r²SCAN molecular dynamics predicts that the recoil ejection of H from the surface of H-passivated Si(110) (initially one H per top-layer Si) with HF added at a coverage of 3.2 nm⁻² (4.369 eV H recoil perpendicular to and away from the surface, site 0.03 Å below the outermost atom, 1 H–Si surface bond, cell area 1.25 nm², 0 K, one run) has a height of the H atom above its initial position at 1.92 fs of 0.54 Å, a height of the H atom above its initial position at 4.2 fs of 1.06 Å, a height of the H atom above its initial position at 7.23 fs of 1.55 Å, a height of the H atom above its initial position at 11.25 fs of 2.01 Å and a height of the H atom above its initial position at 18.03 fs of 2.55 Å.